DFT results

Compound & Symmetry & Method & Result \\
\hline
SnMo2O8 & P-3m1 & r²SCAN+rVV10 & net moment 0.00 μB per atom \\
BaCuAs & #194 & DFT-HSE06 & volume 25.4 Å³ per atom \\